Simulation summary

Compound & Space group & Case & Functional & Remark & Result \\
\hline
YOsB4 & Pbam & r2SCAN structure, axes c < a < b & r2SCAN with spin–orbit coupling & - & ballistic conductance per area (across the (111) plane) 0.229 ×10¹⁵ S/m² \\
orthorhombic Ni$_3$Sb & - & r2SCAN cell and atomic positions, with b > c > a & HSE06 hybrid DFT & - & ballistic conductance per area (across the (111) plane) 0.908 ×10¹⁵ S/m² \\
tetragonal YCu$_4$Al$_8$ & #139 & crystal structure from r2SCAN & HSE06 hybrid DFT & - & ballistic conductance per area (across the (001) plane) 0.425 ×10¹⁵ S/m²; ballistic conductance per area (across the (100) plane) 0.402 ×10¹⁵ S/m²; ballistic conductance per area (across the (110) plane) 0.442 ×10¹⁵ S/m²; ballistic conductance per area (across the (101) plane) 0.416 ×10¹⁵ S/m²; ballistic conductance per area (across the (111) plane) 0.416 ×10¹⁵ S/m² \\
orthorhombic La$_2$Te$_5$ & #63 & r2SCAN cell and atomic positions, with b > c > a & DFT (PBEsol) & without dispersion, so weakly bound layers or chains may lie too far apart & ballistic conductance per area (across the (001) plane) 0.419 ×10¹⁵ S/m²; ballistic conductance per area (across the (100) plane) 0.419 ×10¹⁵ S/m²; ballistic conductance per area (across the (010) plane) 0.00494 ×10¹⁵ S/m²; ballistic conductance per area (across the (110) plane) 0.417 ×10¹⁵ S/m²; ballistic conductance per area (across the (101) plane) 0.348 ×10¹⁵ S/m²; ballistic conductance per area (across the (011) plane) 0.417 ×10¹⁵ S/m² \\
cubic Rh$_2$As & #225 & - & LAK & not checked against measurements & ballistic conductance per area (across the (001) plane) 0.750 ×10¹⁵ S/m²; ballistic conductance per area (across the (110) plane) 0.712 ×10¹⁵ S/m²; ballistic conductance per area (across the (111) plane) 0.724 ×10¹⁵ S/m²; ballistic conductance per area (mean over all planes) 0.726 ×10¹⁵ S/m² \\
Hf2Ni2Sn & P42/mnm & r2SCAN structure & LAK & - & ballistic conductance per area (across the (001) plane) 0.290 ×10¹⁵ S/m²; ballistic conductance per area (across the (100) plane) 0.225 ×10¹⁵ S/m²; ballistic conductance per area (across the (110) plane) 0.215 ×10¹⁵ S/m²; ballistic conductance per area (across the (101) plane) 0.269 ×10¹⁵ S/m²; ballistic conductance per area (across the (111) plane) 0.258 ×10¹⁵ S/m² \\
CsCl-type LaZn & Pm-3m & r2SCAN structure & r2SCAN meta-GGA & the lattice has imaginary phonons at 295 K in one or more functionals & ballistic conductance per area (across the (001) plane) 0.575 ×10¹⁵ S/m²; ballistic conductance per area (across the (110) plane) 0.632 ×10¹⁵ S/m²; ballistic conductance per area (across the (111) plane) 0.648 ×10¹⁵ S/m² \\
hexagonal Re$_2$N & #194 & crystal structure from r2SCAN & LAK & - & ballistic conductance per area (across the (0001) plane) 0.536 ×10¹⁵ S/m²; ballistic conductance per area (across the (10-10) plane) 0.678 ×10¹⁵ S/m²; ballistic conductance per area (across the (11-20) plane) 0.691 ×10¹⁵ S/m²; ballistic conductance per area (across the (10-11) plane) 0.692 ×10¹⁵ S/m² \\
tetragonal ZrCuSiAs & #129 & crystal structure from r2SCAN & DFT (PBEsol) & - & ballistic conductance per area (across the (001) plane) 0.155 ×10¹⁵ S/m²; ballistic conductance per area (across the (100) plane) 0.296 ×10¹⁵ S/m²; ballistic conductance per area (across the (110) plane) 0.260 ×10¹⁵ S/m²; ballistic conductance per area (across the (101) plane) 0.284 ×10¹⁵ S/m²; ballistic conductance per area (across the (111) plane) 0.255 ×10¹⁵ S/m² \\
orthorhombic ZrOsSi & #62 & r2SCAN-optimized geometry with lattice parameters b < a < c & LAK & its Fermi surface is small, so slight doping could change this greatly; it has a gap, or nearly one, in some functional, so may be no metal & ballistic conductance per area (across the (001) plane) 0.0336 ×10¹⁵ S/m²; ballistic conductance per area (across the (100) plane) 0.0253 ×10¹⁵ S/m²; ballistic conductance per area (across the (010) plane) 0.0250 ×10¹⁵ S/m²; ballistic conductance per area (across the (110) plane) 0.0249 ×10¹⁵ S/m²; ballistic conductance per area (across the (101) plane) 0.0318 ×10¹⁵ S/m²; ballistic conductance per area (across the (011) plane) 0.0297 ×10¹⁵ S/m² \\
orthorhombic Ca$_2$Ni$_3$Ge$_2$ & #51 & crystal structure from r²SCAN, cell edges b, c, a in order of increasing length & HSE06 hybrid DFT & - & ballistic conductance per area (across the (111) plane) 0.424 ×10¹⁵ S/m² \\
Li4Ba3Bi4 & Immm & r2SCAN structure, axes a < b < c & DFT (PBEsol) & without dispersion, so weakly bound layers or chains may lie too far apart & ballistic conductance per area (across the (111) plane) 0.109 ×10¹⁵ S/m² \\
orthorhombic SrCdGe & #62 & r2SCAN-optimized geometry with lattice parameters b < a < c & HSE06 hybrid DFT & its Fermi surface is small, so slight doping could change this greatly & ballistic conductance per area (across the (111) plane) 0.0317 ×10¹⁵ S/m² \\
cubic CaCu$_4$In & #216 & - & DFT (PBEsol) & not checked against measurements & ballistic conductance per area (across the (001) plane) 0.613 ×10¹⁵ S/m²; ballistic conductance per area (across the (110) plane) 0.665 ×10¹⁵ S/m²; ballistic conductance per area (across the (111) plane) 0.656 ×10¹⁵ S/m²; ballistic conductance per area (mean over all planes) 0.647 ×10¹⁵ S/m² \\
orthorhombic Rh$_8$Zn$_5$B$_4$ & #65 & structure optimized with r2SCAN, axes chosen so that b > a > c & HSE06 hybrid DFT & - & ballistic conductance per area (across the (001) plane) 0.560 ×10¹⁵ S/m²; ballistic conductance per area (across the (100) plane) 0.380 ×10¹⁵ S/m²; ballistic conductance per area (across the (010) plane) 0.266 ×10¹⁵ S/m²; ballistic conductance per area (across the (110) plane) 0.360 ×10¹⁵ S/m²; ballistic conductance per area (across the (101) plane) 0.539 ×10¹⁵ S/m²; ballistic conductance per area (across the (011) plane) 0.553 ×10¹⁵ S/m² \\
Pt5AgSi & P4/mmm & - & r2SCAN with spin–orbit coupling & not checked against measurements & ballistic conductance per area (across the (001) plane) 0.544 ×10¹⁵ S/m²; ballistic conductance per area (across the (100) plane) 0.692 ×10¹⁵ S/m²; ballistic conductance per area (across the (110) plane) 0.684 ×10¹⁵ S/m²; ballistic conductance per area (across the (101) plane) 0.688 ×10¹⁵ S/m²; ballistic conductance per area (across the (111) plane) 0.668 ×10¹⁵ S/m²; ballistic conductance per area (mean over all planes) 0.659 ×10¹⁵ S/m² \\
Pt3Si & Pnma & r2SCAN structure, axes c < a < b & DFT (PBEsol) & - & ballistic conductance per area (across the (001) plane) 0.253 ×10¹⁵ S/m²; ballistic conductance per area (across the (100) plane) 0.228 ×10¹⁵ S/m²; ballistic conductance per area (across the (010) plane) 0.292 ×10¹⁵ S/m²; ballistic conductance per area (across the (110) plane) 0.254 ×10¹⁵ S/m²; ballistic conductance per area (across the (101) plane) 0.244 ×10¹⁵ S/m²; ballistic conductance per area (across the (011) plane) 0.267 ×10¹⁵ S/m² \\
B33 HfPt & - & r2SCAN cell and atomic positions, with b > c > a & LAK & the lattice has imaginary phonons at 295 K in one or more functionals & ballistic conductance per area (across the (111) plane) 0.486 ×10¹⁵ S/m² \\